DFT results

r²SCAN predicts that ZrNb4 [C2/m] has a Zr-site bond length averaged over the 14 nearest neighbours of 3.119 Å.